Calculated properties

r2SCAN gives tetragonal CdK2S4Sn (I-42m, tetragonal) a mean electron mass of 0.34 m_e.
HSE06 gives a Lu atom occupying a Sc lattice site (Lu_Sc) in 2H-CuO2Sc (P63/mmc, hexagonal) (25% Lu) a lattice constant a of 3.280 Å, a lattice constant c of 11.39 Å, a mean distance from the doped site to its 6 nearest neighbours of 2.193 Å and a change in volume per atom of 3.730 %.
LDA gives tetragonal Ru2Ti3 (P4/mmm, tetragonal) a density of states within about 0.2 eV of the Fermi level of 0.618 states/eV per atom.
PET-MAD-S 1.6 (machine-learned potential) gives the monoclinic CuGaPt4 (100) surface (C2/m, monoclinic) (16.5 Å film) a surface energy of 1.66 J/m2.